Computed values

DFT-PBE predicts that the (11-20) surface of GaInAsSb (space group R3m) (4.3 Å film) (remark: doubtful: it includes the strain energy of another functional's geometry) has a surface energy of 0.34 J/m2.
DFT-PBE gives the (010) surface of NbWMo (space group Fmm2) (11.3 Å film) (remark: doubtful: it includes the strain energy of another functional's geometry) a surface energy of 2.83 J/m2.
WC predicts that the (11-20) rhombohedral PbSnTe2 surface (space group R-3m) (6.8 Å thick film) (remark: doubtful: it includes the strain energy of another functional's geometry) has a surface energy of 0.56 J/m2.
PET-MAD-S 1.6 (machine-learned potential) predicts that the (11-20) trigonal CdHgZnSe3 surface (space group P3m1) (10.5 Å thick film) has a surface energy of 0.29 J/m2.
DFT (r2SCAN) gives the (11-20) rhombohedral ordered SnS0.5Se0.5 surface (space group R-3m) (6.3 Å thick film) a surface energy of 0.50 J/m2.
PET-OMat-S (machine-learned potential) predicts that the (110) cubic CrFeCoSi surface (space group F-43m) (4.0 Å thick film) has a surface energy of 2.07 J/m2.
SevenNet-0 (machine-learned potential) gives the (100) MnP-type palladium monosilicide surface (11.1 Å thick film) a surface energy of 1.05 J/m2.
WC gives the (11-20) trigonal ordered In0.5Ga0.5N surface (space group P3m1) (6.7 Å thick film) (remark: doubtful: it includes the strain energy of another functional's geometry) a surface energy of 1.42 J/m2.
WC predicts that the (100) orthorhombic ordered PdGe0.5Si0.5 surface (space group Pmn21) (7.0 Å thick film) (remark: doubtful: it includes the strain energy of another functional's geometry) has a surface energy of 1.52 J/m2.
DFT-PBE gives the (11-20) rhombohedral Al2CS surface (space group R3m) (3.5 Å thick film) a surface energy of 0.67 J/m2.
DFT (LDA) gives the (11-20) trigonal AlBN2 surface (space group P3m1) (8.6 Å thick film) (remark: doubtful: it includes the strain energy of another functional's geometry) a surface energy of 1.31 J/m2.
MACE-MPA-0 (machine-learned potential) predicts that the (110) tetragonal InLiO surface (space group P4/mmm) (8.6 Å thick film) has a surface energy of 0.57 J/m2.
DFT (r2SCAN) predicts that the (11-20) trigonal B3As2Sb surface (space group P3m1) (3.5 Å thick film) has a surface energy of 0.96 J/m2.
DFT-PBE gives the (010) monoclinic ordered Ga0.5Al0.5BN2 surface (space group Cm) (4.2 Å thick film) (remark: doubtful: it includes the strain energy of another functional's geometry) a surface energy of 1.25 J/m2.
DFT (r2SCAN) predicts that the (11-20) surface of InGaZnO4 (space group R3m) (5.0 Å film) has a surface energy of 1.35 J/m2.
SevenNet-0 (machine-learned potential) gives the (11-20) trigonal InGaAlAs3 surface (space group P3m1) (6.2 Å thick film) a surface energy of 0.48 J/m2.
PET-OMat-S (machine-learned potential) predicts that the (11-20) hexagonal CoFe surface (space group P-6m2) (7.3 Å thick film) has a surface energy of 2.23 J/m2.
BLYP gives the (010) orthorhombic NbW surface (space group Cmmm) (6.8 Å thick film) (remark: doubtful: it includes the strain energy of another functional's geometry) a surface energy of 2.24 J/m2.
Measurements on Fe (δ, Im-3m) find a mean surface energy of 2.22 J/m² (high temperature, near melting point). MEAM (force field) predicts that the (001) surface of bcc Fe (space group Im-3m) (15.6 Å film) has a surface energy of 2.51 J/m2.
RPBE predicts that the (010) orthorhombic CdCoF4 surface (space group Cmmm) (3.5 Å thick film) has a surface energy of 0.60 J/m2.
DFT (LDA) gives the (101) tetragonal Zr2Fe surface (6.3 Å thick film) (remark: doubtful: it includes the strain energy of another functional's geometry) a surface energy of 2.13 J/m2.
DFT-PBEsol gives the (010) orthorhombic WRuO4 surface (space group Cmmm) (13.7 Å thick film) a surface energy of 1.20 J/m2.
DFT (LDA) gives the (100) orthorhombic CoCuSi2 surface (space group Pmn21) (3.4 Å thick film) (remark: doubtful: it includes the strain energy of another functional's geometry) a surface energy of 1.88 J/m2.
When TiO2 (rutile, P42/mnm) is measured, the mean surface energy is 2.2 J/m² (anhydrous surface). MACE-MPA-0 (machine-learned potential) gives the (001) α-PbO2-type titanium(IV) oxide surface (12.2 Å thick film) a surface energy of 0.84 J/m2.
PET-OMat-S (machine-learned potential) predicts that the (11-20) trigonal InBPAs surface (space group P3m1) (5.6 Å thick film) has a surface energy of 0.32 J/m2.
MACE-MPA-0 (machine-learned potential) gives the (001) surface of FeSi-type RuSi (space group P213) (9.5 Å film) a surface energy of 2.05 J/m2.
MS2 predicts that a (001)-oriented surface of orthorhombic caesium triiodide (CsI3) (space group Pnma) (10.5 Å thick film) (remark: doubtful: it includes the strain energy of another functional's geometry) has a surface energy of 0.08 J/m2.
DFT (LDA) gives the (110) tetragonal Mn2ZnAl surface (space group P4/mmm) (7.7 Å thick film) (remark: doubtful: it includes the strain energy of another functional's geometry) a surface energy of 2.51 J/m2.
DFT (r2SCAN) gives the (11-20) surface of HfTiTaN3 (space group P3m1) (6.1 Å film) (remark: doubtful: it includes the strain energy of another functional's geometry) a surface energy of 2.69 J/m2.
Experimentally, Fe2O3 (haematite, R-3c) has a mean surface energy of 1.357 J/m² (surface free energy in vacuo). MACE-MPA-0 (machine-learned potential) predicts that a (0001)-oriented surface of rhombohedral iron sesquioxide (Fe2O3) (space group R-3c) (8.9 Å thick film) has a surface energy of 0.92 J/m2.
PET-OMAD-S (machine-learned potential) gives the (110) cubic CuInAl surface (space group F-43m) (10.8 Å thick film) a surface energy of 1.03 J/m2.
In experiments on Bi (phase not stated), the mean surface energy is 0.55 J/m² (523 K). DFT-PBEsol gives the (10-11) surface of rhombohedral Bi (space group R-3m) (7.4 Å film) a surface energy of 0.32 J/m2.